Q: What does DFT-PBEsol give for the Cd-La-Gd-Pd compound Cd4La3GdPd8 (R-3m) (remark: doubtful: the cell and its end members may not have kept one structure)?
A: The mixing energy relative to CdLaPd2 and CdGdPd2 in the R-3m structure is 10.92 meV atom⁻¹.